Calculated properties

When MgPd2Al9 (I41/amd) is calculated with r²SCAN (remark: metallic, and in good metals electrons carry most of the heat), the Pugh's ratio B/G is 2.83, the longitudinal sound velocity is 6.00 km/s, the transverse speed of sound is 2.94 km/s, the mean sound speed is 3.31 km/s, the T_D is 384 K and the amorphous limit of the lattice thermal conductivity is 1.0 W/m-K. When the Sc-Ru-Zn-Sn compound Sc4Ru2ZnSn (R-3m) is calculated with r²SCAN (remark: metallic, and in good metals electrons carry most of the heat), the Pugh's ratio B/G is 2.84, the longitudinal sound velocity is 5.16 km/s, the transverse speed of sound is 2.53 km/s, the mean sound speed is 2.84 km/s, the T_D is 322 K and the amorphous limit of the lattice thermal conductivity is 0.82 W/m-K. We ran r²SCAN on the potassium silver selenide KAg3Se2 (C2/m) and found that its Pugh's ratio B/G is 2.91, its longitudinal sound velocity is 2.84 km/s, its transverse speed of sound is 1.38 km/s, its mean sound speed is 1.55 km/s, its T_D is 160 K and its amorphous limit of the lattice thermal conductivity is 0.37 W/m-K. When the Nd-Au-Sn compound NdAuSn (P6_3/mmc) is calculated with r²SCAN (remark: metallic, and in good metals electrons carry most of the heat), the Pugh's ratio B/G is 2.29, the longitudinal sound velocity is 3.55 km/s, the transverse speed of sound is 1.87 km/s, the mean sound speed is 2.09 km/s, the T_D is 211 K and the amorphous limit of the lattice thermal conductivity is 0.47 W/m-K.